Calculated properties

* baddeleyite (zirconium(IV) oxide), N atom occupying an O lattice site paired with a N atom occupying an O lattice site, charge +3, spin 1/2, on the O site with 3 Zr at a mean 2.09 Å and the O site with 3 Zr at a mean 2.09 Å, about C1 symmetry, nucleus: O with 4 Zr at 2.15 to 2.27 Å, 2.99 Å from the atom with the most spin: DD-PBE0 on HSE06 geometries isotropic ¹⁷O hyperfine coupling a -2.75 MHz, axial ¹⁷O hyperfine coupling b (A∥ = a + 2b) -2.26 MHz, net spin on the atom (in its Voronoi cell) 0.014 electrons
* amorphous SiO2 with 4.1 OH per nm², band of the Si-O stretch of OH bonded to Si (one mode per cell) at the reacting site after the step O-H* + SiMe3Cl → O-SiMe2Cl* + CH4, 1.5 nm² cell: DFT (PBEsol) (remark: not checked against measurements; one small patch, and a learned potential made the glass; the product may have lower forms; less sure, as it couples to atoms that were held) infrared intensity (per cell, field normal to the surface) 45 km/mol